Computed values

Crystal & Space group & Functional & Result & measured \\
\hline
monoclinic InSc3Se & P21/m, #11 & r2SCAN & Sc 3d partial density of states at the Fermi level per eV per Sc atom 0.81; In 5s partial density of states at the Fermi level per eV per In atom 0.017; In 5p partial density of states at the Fermi level per eV per In atom 0.26; Se 4p partial density of states at the Fermi level per eV per Se atom 0.036 & - \\
tetragonal Al4GaCo2Zr & I4/mmm, #139 & r2SCAN & color coordinate L* 75; color coordinate a* -1; color parameter b* 1; CIE 1976 a,b chroma 2 & - \\
orthorhombic AgAcSrS3 & Cmcm, #63 & r2SCAN+rVV10 & mean energy of the filled sulfur 3p states measured from the valence band edge -1.82 eV & - \\
tetragonal Pa2CePbO8 & I-4m2, #119 & r2SCAN & electron DOS effective mass 8.5 m₀; conduction-band effective DOS at 300 K 6.2e+20 cm^-3; splitting between the lowest and second-lowest conduction bands 0.03 eV; hole effective mass m_h* 1.2 m₀; density-of-states mass m_d* for holes 2.2 m₀; effective DOS N_v (T = 300 K) 8e+19 cm^-3 & - \\
orthorhombic AgKF3 & Pnma, #62 & r2SCAN & electron DOS effective mass 5.1 m₀; conduction-band effective DOS at 300 K 2.9e+20 cm^-3; splitting between the lowest CB and the next like-spin CB 0.00 eV; hole effective mass m_h* 1.4 m₀; density-of-states mass m_d* for holes 2.4 m₀; effective DOS N_v (T = 300 K) 9.5e+19 cm^-3 & - \\
Ba2CuGa3 & Pmm2 & r2SCAN & density of states at the Fermi energy 0.50 per eV per atom & - \\
monoclinic Sn2In8Mg & C2/m, #12 & r2SCAN & density of states at the Fermi energy 0.37 per eV per atom & - \\
Ra2AcIrO6 & C2/m & r2SCAN & mean atomic volume 17 Å3/atom & - \\
triclinic Re2La3O9 & P-1, #2 & r2SCAN & rigidity modulus 61.5 GPa; Young's modulus 162 GPa; Poisson ratio 0.31; theoretical density 7.95 g/cm3; bulk modulus B 143 GPa; Ranganathan–Ostoja-Starzewski anisotropy index 0.17 & - \\
hexagonal AgLuSi & P-62m, #189 & r2SCAN & density of states at the Fermi energy 0.13 per eV per atom & - \\
orthorhombic In2ZnAgBa & Imm2, #44 & r2SCAN & C11 80.8 GPa; C12 13.3 GPa; C13 42.2 GPa; C22 85.7 GPa; C23 38.4 GPa; C33 64.3 GPa & - \\
orthorhombic ReCs2O3Cl3 & Pnma, #62 & r2SCAN+rVV10 & first-neighbor distance r(Re–O) 1.72 Å; first-neighbor distance r(Re–Cl) 2.51 Å; first-neighbor distance r(Cs–O) 3.06 Å & - \\
monoclinic FeMgSi2O6 & C2/c, #15 & r2SCAN+U & spacing between the uppermost valence band and the next one of like spin 0.02 eV & - \\
cubic MnPbO3 & - & r2SCAN & mean atomic spin moment of manganese including its induced spin density 3 μB & - \\
orthorhombic ScAuSrS3 & Pnma, #62 & r2SCAN & electron effective mass along b 0.35 m₀; effective electron mass in the a direction 0.70 m₀; electron effective mass along the c axis 2.0 m₀ & - \\
orthorhombic Sn5CaSr2 & Cmcm, #63 & r2SCAN & density of states at the Fermi level with spin-orbit coupling 0.38 per eV per atom & - \\
Sc3RuIn3Si2 & P-62m & r2SCAN & magnitude of the Ru quadrupole coupling constant 50.7 MHz; highest zero-field quadrupole resonance frequency of the Ru nuclei 15.2 MHz; zz component of the In electric-field-gradient tensor in its principal axis system -14.1 ×10²¹ V/m²; η of the EFG at In 0.45; magnitude of the In quadrupole coupling constant 264 MHz; highest zero-field quadrupole resonance frequency of the In nuclei 43.2 MHz & - \\
CsAg2Hg2F7 & I4/mmm & r2SCAN & Ag 4d partial density of states at the Fermi level per eV per Ag atom 0.10; Hg 5d partial density of states at the Fermi level per eV per Hg atom 0.00; F 2p partial density of states at the Fermi level per eV per F atom 0.011 & - \\
trigonal Tl3As2F9 & P-3m1, #164 & r2SCAN shifted to the HSE06 gap with spin–orbit coupling & static refractive index n(0) 1.77; electronic part of the relative permittivity (ε_el) 3.14; optical constant n at 589 nm 1.82; Δn (long-wavelength limit) 0.027; birefringence at a wavelength of 589 nm 0.036; Abbe no. 24 & - \\
monoclinic CH5N7O3 & C2/c, #15 & r2SCAN+rVV10 shifted to the HSE06 gap & lowest photon energy with direct absorption coefficient α_dir ≥ 1 μm⁻¹ 5.30 eV; theoretical excess of the optical onset over the energy gap 0.16 eV; lowest photon energy with direct absorption coefficient α_dir ≥ 10 μm⁻¹ 5.61 eV; coefficient of direct absorption for 589 nm light 0.00 per μm; ideal solar conversion efficiency of a 0.5 micron thick PV cell without phonon-assisted absorption 0.0 % & - \\
trigonal MoRb2F6 & P-3m1, #164 & r2SCAN+U & magnitude of the Mo quadrupole coupling constant 10.6 MHz; highest zero-field quadrupole resonance frequency of the Mo nuclei 3.19 MHz; zz component of the F electric-field-gradient tensor in its principal axis system 7.48 ×10²¹ V/m²; η of the EFG at F 0.36 & - \\
rock-salt LuN & - & GW (G0W0 from HSE06) & theoretical energy gap 1.1 eV & band gap 1.6 eV (rock-salt) \\
C17H16BrNO & P21 & r2SCAN+rVV10 shifted to the HSE06 gap & refractive index at 589 nm for light polarized at 10° to a 1.73; refractive index n along [010] at λ = 589 nm 1.79; refractive index (589 nm, nearly ⊥ ab plane) 1.96 & - \\
Fe4Co3 & I4/mmm & r2SCAN & density of states at the Fermi energy 0.36 per eV per atom & - \\